Simulation summary

ωB97M-V//ωB97X-D3(BJ) gives the reaction SiHClI₂(g) + e⁻ → SiClI₂⁻(g) + H(g) (remark: not checked against measurements) a thermodynamic threshold (T = 0 K) of 0.39 eV.
DFT (r2SCAN) gives a Ga atom (with a share of the trapped electrons; neighbours O at 1.93, 2.03, 2.03 and 2.07 Å; nearest metal Ga at 2.60 Å; 1.21 Å from the defect) at an O vacancy holding one H (charge -1; as H on metal; the missing O was bonded to 1 In, 1 Ga and 2 Zn; nearest metals Ga at 1.2 Å, Ga at 1.7 Å, Ga at 2.8 Å, Zn at 3.0 Å and In at 3.3 Å) in amorphous InGaZnO4 (cooled at 3 K/ps) (remark: a learned potential made the glass; it may ionize in a larger cell; metals trap two of the electrons, and in HSE06 such forms are almost never as stable as charge +1) an excess s-electron population in the atomic sphere over that of the same atom in the absence of the defect of 0.08.
rev-vdW-DF2 gives TiI4 adsorbed on Al-terminated γ-TiAl(110) (remark: this method missed its lab check; an adsorbed state has a lower form, perhaps behind a barrier) an adsorbate binding energy (negative = attractive) of -0.99 eV and a ΔEf (vs. Ti(s), HI(g), H₂(g)) of -5.48 eV.
r2SCAN+rVV10 predicts that Cl₂ on the α-cristobalite SiO₂(101) facet with 4.9 Si–CH₃ moieties per nm² (undissociated, 0.61 molecules/nm²) (remark: at best metastable, as a reacted form is lower in r2SCAN+rVV10) has a deformation energy of the surface of 0.03 eV, an adsorbate strain energy (distortion/interaction analysis) of 0.00 eV, an interaction energy of the deformed adsorbate and surface of -0.31 eV, a non-local van der Waals contribution to the adsorption energy of -0.16 eV, a zero-point vibrational energy difference upon adsorption of 0.02 eV and a highest harmonic vibrational frequency of the adsorbate of 521 1/cm.
DFT (LDA) gives ZrO₂ (polar orthorhombic Pca2₁) doped with Ba on 6.25% of the cation sublattice and charge-balanced by vacancies on 3.12% of O sites ((111) film, +2% biaxial strain, Zr₃₀Ba₂O₆₂ SQS cell, single domain, axis 1 = long axis, axis 3 ∥ P (fluorite reference)) (remark: not checked against measurements; the polar phase is strongly distorted) an elastic modulus C44 of 73 GPa, an elastic modulus C55 of 58 GPa and an elastic modulus C66 of 53 GPa.
r2SCAN+rVV10 on rescaled rev-vdW-DF2 geometries gives the Nb(110) slab with a single Ag-for-Nb substitution at 2.2 Å depth (remark: the same calculation in rev-vdW-DF2 missed its lab check on pure metals) a substitution energy E_sub (Ag on the Nb site, elemental solid reference states) of 1.05 eV and a segregation energy relative to the equivalent site 4.6 Å below the surface (negative if this site is favored) of 0.55 eV.
PBE0-D3(BJ)//ωB97X-D3(BJ) predicts that CH₂Br⁺ formation from gas-phase CH₂BrI (e⁻ + CH₂BrI → CH₂Br⁺ + I + 2e⁻) has a thermodynamic threshold (T = 0 K) of 10.83 eV.
a collision-limit estimate on ωB97M-V//PBE0-D3(BJ) predicts that the gas-phase reaction Sn(NMe2)(OH)3 → Sn(OH)3 + NMe2 (remark: not checked against measurements) has an upper bound on log10(k∞/s⁻¹) at 200 °C of -7.5, an upper bound on log10(k∞/s⁻¹) at 300 °C of -2.8 and an upper bound on log10(k∞/s⁻¹) at 400 °C of 0.4.
CCSD(T)//ωB97X-D3(BJ) predicts that the insertion reaction CuCl + SiF₂ → Cu(SiClF₂) in the gas phase (remark: the same calculation in ωB97M-V missed its lab check on transition metals' reaction enthalpies) has an enthalpy of reaction at 298 K of -172.5 kJ mol⁻¹.
LAK on r2SCAN geometries predicts that a Ga atom (with a share of the trapped electrons; neighbours O at 1.85, 1.90, 2.04 and 2.31 Å; nearest metal Ga at 2.46 Å; 1.59 Å from the defect) at an O vacancy (charge 0; the missing O was bonded to 3 Ga; nearest metals Ga at 1.5 Å, Ga at 1.6 Å, Ga at 2.2 Å, Ga at 3.5 Å and Ga at 3.9 Å) in amorphous In-Ga-O with In:Ga = 1:5 (remark: such values missed their lab check; a learned potential made the glass) has a C_Q(⁷¹Ga) of -26.2 MHz and an electric field gradient asymmetry parameter of 0.86.
HISS + transition-state theory with r2SCAN prefactors predicts that an O vacancy in amorphous In-Ga oxide (In:Ga = 3:1) (180-atom sample no. 8) (remark: a learned potential made the glass; not checked against measurements; the highest saddle's energy is only estimated; corrected for the glass's own relaxation) has an activation energy for defect diffusion (charge +2, 100–400 °C) of 1.90 eV and a log D0 (base 10, D0 in cm²/s) from the Arrhenius relation D = D0 exp(-Ea/kT), q = +2, 100 to 400 °C of 0.2.
ωB97M-V/SMD//B3LYP-D4 gives water-induced Si–C bond rupture in a low-κ organosilicate modeled as a SiF₃-CH₃ cluster in aqueous solution (in pure water, 2 extra waters treated explicitly, associative pathway other than the most favorable one found) (remark: this method missed its lab check) a Δ‡G at 25 °C (greatest increase from the reactants or any preceding local minimum) of 162.1 kJ mol⁻¹.
TASK gives oxygen vacancy (V_O) close to the interface between amorphous Al₂O₃ and amorphous InGa₃Zn₂O₈ (a-InGa₃Zn₂O₈ side, 5.0 Å from interface 2, local coordination 2 Ga + 2 Zn) (remark: one site in one model; not converged with the cell's size; a lower structure may be missing; the same calculation in HSE06 missed its lab check) a disproportionation energy U_eff for 2 D^q → D^(q+1) + D^(q−1), q = +1 of -0.65 eV.
RPBE on r2SCAN geometries predicts that Ru on Ni's site in amorphous Ni55W45 (mean over sites) (remark: not checked against measurements; a learned potential made the glass; sites were chosen for an easy hop of the host's atom) has an Eb(solute–V_Ni), neighbouring pair, positive for attraction of -0.01 eV.
hybrid DFT (HSE06) gives the point defect Ge_Si in β-trisilicon tetranitride (spin-polarized, total moment 0 μB at charge state 0 and 1 μB at charge state -1) (remark: one charge is never the lowest (negative U)) a ΔQ in the one-dimensional configuration coordinate diagram (0/-1) of 2.59 amu^½ Å and a ΔR_max between charge states 0 and -1 of 0.24 angstrom.
r2SCAN on HSE06 geometries predicts that the point defect Va_O in bixbyite indium sesquioxide in Ia3̄ (charge +1, spin 1/2, about C1 symmetry, nucleus: In with 5 O at 2.10 to 2.18 Å, 4.12 Å from the atom with the most spin) (remark: probably depends on the cell's size; the isotropic part lacks core polarization) has an isotropic part of the ¹¹⁵In hyperfine interaction of 393 MHz and a ¹¹⁵In dipolar hyperfine coupling T (A∥ = A_iso + 2T) of 7.26 MHz.